Calculated properties

YZrCoNiAl (space group Pmm2), superlattice with 1/1 periodicity; r2SCAN; density of states within about 0.4 eV of the Fermi level 0.878 states/eV per atom
Y3AsTe2 (space group P-3m1); r2SCAN; density of states within about 0.4 eV of the Fermi level 0.470 states/eV per atom